Q: What does MACE-MPA-0 (machine-learned potential) give for Mo₂In₂C (molybdenum indium carbide) (P6₃/mmc, hexagonal) (under biaxial strain of +2% in the (0001) plane)?
A: The energy relative to the unstrained cell is 8.864 meV/atom and the mean in-plane stress, positive in tension is 4.140 GPa.

Task: estimate the r²SCAN result for Ba2Sr4N3H3 (C2/m) (+1.5% biaxial strain in the (010) plane).
Answer: energy relative to the unstrained cell 2.228 meV/atom and mean in-plane stress, positive in tension 1.129 GPa

Task: estimate the PBEsol result for anatase O₂Ti (under biaxial strain of -1% in the (001) plane).
Answer: energy relative to the unstrained cell 2.022 meV/atom and mean in-plane stress, positive in tension -2.730 GPa

Q: What does PET-OMat-S+D3(BJ) (machine-learned potential) give for La2SnBr2 (R-3m) (+1% biaxial strain in the (0001) plane)?
A: The energy relative to the unstrained cell is 1.075 meV/atom and the mean in-plane stress, positive in tension is 0.486 GPa.

Task: estimate the EAM (force field) result for the Ni-Ag-Cu compound Ni₂AgCu₅ (Pmm2, orthorhombic) (uniaxial strain ε = -3% along [100]).
Answer: energy relative to the unstrained cell 4.070 meV/atom and uniaxial stress, positive in tension -3.888 GPa

Q: What does SevenNet-0 (machine-learned potential) give for TaW₄MoAs₆ (tantalum tungsten molybdenum arsenide) (P3m1, trigonal) (uniaxial strain ε = +1.6% along [0001])?
A: The energy relative to the unstrained cell is 3.208 meV/atom and the uniaxial stress, positive in tension is 3.609 GPa.

Q: What does PBEsol give for the Mg-Ru-In compound MgRuIn (Amm2, orthorhombic) (under biaxial strain of -1.2% in the (001) plane)?
A: The energy relative to the unstrained cell is 3.626 meV/atom and the mean in-plane stress, positive in tension is -2.885 GPa.

Task: estimate the PET-OMat-S (machine-learned potential) result for Nb₄P₅ (niobium phosphide) (I4/m, tetragonal) (under biaxial strain of +0.5% in the (001) plane).
Answer: energy relative to the unstrained cell 0.704 meV/atom and mean in-plane stress, positive in tension 1.263 GPa

Task: estimate the EAM (force field) result for the Ti-Co-Ag compound Ti₅Co₄Ag (P4/mmm, tetragonal) (uniaxial strain ε = +1.5% along [110]) (remark: doubtful: it relaxed to a cell whose proportions differ from the given one's by over 8%).
Answer: energy relative to the unstrained cell 0.630 meV/atom and uniaxial stress, positive in tension 0.820 GPa

Q: What does PBEsol give for In2Si2O7 (Fd-3m) (+2% biaxial strain in the (001) plane, other dimensions held) (remark: doubtful: two programs disagree under PBEsol)?
A: The energy relative to the unstrained cell is 12.68 meV/atom.

Q: What does PET-OMat-S (machine-learned potential) give for Ga₂AlN₃ (gallium aluminum nitride) (P3m1, trigonal) (under biaxial strain of +2% in the (0001) plane)?
A: The energy relative to the unstrained cell is 11.39 meV/atom and the mean in-plane stress, positive in tension is 7.797 GPa.

Task: estimate the PBEsol result for the Ti-Ni-Rh compound Ti₄NiRh (P4/mmm, tetragonal) (under biaxial strain of -1% in the (001) plane).
Answer: energy relative to the unstrained cell 2.651 meV/atom and mean in-plane stress, positive in tension -2.455 GPa

Task: estimate the CHGNet 0.3.0 (machine-learned potential) result for GdNbO₄ (gadolinium niobium oxide) (I4₁/a, tetragonal) (under biaxial strain of +1.2% in the (001) plane).
Answer: energy relative to the unstrained cell 2.501 meV/atom and mean in-plane stress, positive in tension 2.531 GPa

Q: What does r²SCAN give for stannite CdCu₂S₄Sn (I4̄2m, tetragonal) (uniaxial strain ε = +1% along [100])?
A: The energy relative to the unstrained cell is 0.249 meV/atom and the uniaxial stress, positive in tension is 0.419 GPa.

Q: What does r2SCAN+D3(BJ) give for C₁₈H₁₂Br₄ (P1̄, triclinic) (under biaxial strain of +1.2% in the (001) plane)?
A: The energy relative to the unstrained cell is 0.197 meV/atom and the mean in-plane stress, positive in tension is 0.173 GPa.

Task: estimate the PET-OMat-S (machine-learned potential) result for the Ta-Mo-Rh compound TaMoRh₈ (Cmmm, orthorhombic) (under biaxial strain of +1% in the (001) plane).
Answer: energy relative to the unstrained cell 3.056 meV/atom and mean in-plane stress, positive in tension 3.278 GPa